Calculated properties

Crystal & Space group & Theory & Bulk elastic modulus [GPa] \\
\hline
cesium calcium arsenide (CsCaAs) & P4/nmm & PET-OMAD-S (machine-learned potential) & 22 \\
Mg$_3$CdHgSeTe$_4$ & Cm & PET-OMAD-S (machine-learned potential) & 38 \\
Ti-Mo-Au compound Ti$_2$MoAu & P4/mmm & PET-OMAD-S (machine-learned potential) & 158 \\
Ta2Nb2CN3 & Amm2 & GGA-PBEsol & 335 \\
C$_2$GeSi$_7$ & Imm2 & PET-OMAD-S (machine-learned potential) & 116 \\
lithium sodium bismuth bromide (LiNa$_2$BiBr$_6$) & R3 & PET-MAD-S 1.6 (machine-learned potential) & 12 \\
scandium niobium boride (Sc$_2$NbB$_6$) & P6/mmm & PET-OMAD-S (machine-learned potential) & 202 \\
Mg$_2$SiTe$_4$ & I$\bar{4}$2m & GGA-PBEsol & 23 \\
cadmium mercury beryllium sulfide (Cd$_2$HgBeS$_4$) & Pmm2 & PET-OMat-S (machine-learned potential) & 57 \\
cesium cadmium phosphide (CsCdP) & P4/nmm & GGA-PBEsol & 23 \\
Zr-Co-Ni compound Zr$_8$CoNi$_3$ & P422 & GGA-PBEsol & 130 \\
Ti2ZnSn & I4/mmm & GGA-PBEsol & 121 \\